Task: estimate the result of a mean-field microkinetic model on optB88-vdW//rev-vdW-DF2 (worse than guessing on published processes) for thermal ALD of TiSi2 on Si-terminated C54-TiSi2(111) from Ti(N(CH3)2)2Cl2, then SiH4 (doses: 10 Pa for 2 s then 100 Pa for 10 s, with 5 s purges) (remark: this model missed its lab check; growth from the precursor alone may be false; the model has no sink for the precursor's carbon, so any that stays limits growth; some by-products' volatility is assumed; saturation is unsure, as dense layers rebuild the surface; no growth of TiSi2, with solid SiC favoured; that may be false, as this functional puts deposition too far uphill; the precursor alone deposits more if its residues can form a compound).
Answer: net growth per cycle (GPC) of Si at 300 °C 0.014 atoms/nm², net growth per cycle (GPC) of Ti at 300 °C 0.0071 atoms/nm², net growth per cycle (GPC) of Si at 400 °C 0.0095 atoms/nm² and net growth per cycle (GPC) of Ti at 400 °C 0.00 atoms/nm²

Q: What does a mean-field microkinetic model on rev-vdW-DF2 (worse than guessing on published processes) give for the three-pulse thermal ALD process for Ti₅Si₃ with TiCl₄ first, SiH₄ second and H₂ third on Si- and Ti-co-terminated Ti₅Si₃(0001) (doses: 10 Pa for 2 s then 100 Pa for 10 s then 100 Pa for 10 s, with 5 s purges) (remark: this model missed its lab check; some by-products' volatility is assumed; no growth of Ti5Si3; that may be false, as this functional puts deposition too far uphill; the outcome rests on a by-product's vapour pressure, which is very unsure)?
A: The net growth per cycle (GPC) of Si at 200 °C is 0.12 atoms/nm² and the net growth per cycle (GPC) of Ti at 200 °C is 0.069 atoms/nm².